Computed values

* amorphous SiO2 bearing 2.1 trimethylsiloxy groups and 2.1 OH groups per nm², etch step (*O)3Si(OH) + HF(g) + HF(g) → (*O)2SiF(OH) + *OH + HF(g) (HF breaking the Si-O back bond, with a second HF as the proton's relay), initial d(Si-O) = 1.60, 1.61, 1.62, 1.65 Å at the reacting Si, 1.60 Å bond broken, cell area 1.45 nm²: r²SCAN+rVV10 (remark: one patch of a glass that a learned potential made; one site of one small amorphous model) ZPE correction to the activation energy from the adsorbed state -0.05 eV, ZPE(TS) − ZPE(separated reactants) 0.12 eV, zero-point correction ΔE_ZPE to the adsorption energy of the co-adsorbed reactant pair 0.17 eV, ZPE contribution to the overall reaction energy (reactants and products both separated) 0.12 eV
* otherwise clean silicon(001)-2×1, strained by +3.0% in-plane, reaction SiH2Cl* → SiH2* + Cl* (decomposition of an adsorbed fragment; the group's Cl moves to a surface Si atom that is three or more bonds from its site, and its Si atom bonds to a surface Si atom that is two bonds from its site) at the two atoms of one dimer (Si-SiH2Cl and Si-Cl), surface cell area 2.51 nm²: r²SCAN+rVV10 (remark: a bare dimer is flat rather than buckled in some state; on this stretched face a flat dimer may be lower; the reference surface relaxed to a lower form) zero-point correction to the activation barrier -0.03 eV